Simulation summary

## Na1 P2 Rh1 Tc1 in No. 119
DFT-r2SCAN results
unscreened plasma energy of free electrons: 3.46 eV
lowest plasmon: 20.79 eV
sunlight absorbed by an opaque piece: 53 %
daylight through a 10 nm film: 25 %
width of hyperbolic range: 0.00 eV
mean interband ε2 from 800 to 2500 nm: 17

## rhodium triiodide (RhI<sub>3</sub>) in No. 148
r2SCAN+rVV10 results
distance to the next valence band: 0.08 eV

## aluminium thiophosphate (AlPS<sub>4</sub>) in No. 16
GW (G₀W₀@r2SCAN) results
calculated least direct gap: 4.97 eV
quasiparticle weight at valence top: 0.78
quasiparticle weight at conduction bottom: 0.80

## Cr1 O4 Pt1 in No. 109
DFT-r2SCAN results
reflectance (450 nm): 26 %
reflectance (550 nm): 27 %
reflectance (633 nm): 24 %
reflectance (650 nm): 23 %

## Ga1 Mn1 Pt2 in No. 123
DFT-r2SCAN results
energy of formation: -0.71 eV/atom

## Ba1 Rh2 Zn5 in No. 71
DFT-r2SCAN results
states at the Fermi level: 0.42 per eV per atom

## Ge2 Li1 Sm1 in No. 62
DFT-r2SCAN results
interband ε2 (3 eV): 17
interband ε2 (5 eV): 9.8

## Cs2 S1 Si1 Te2 in No. 12
r2SCAN+rVV10 results
elastic constant (C11): 21.6 GPa
elastic constant (C12): -0.2 GPa
elastic constant (C13): 8.4 GPa
elastic constant (C22): 35.5 GPa
elastic constant (C23): 2.2 GPa
elastic constant (C33): 29.2 GPa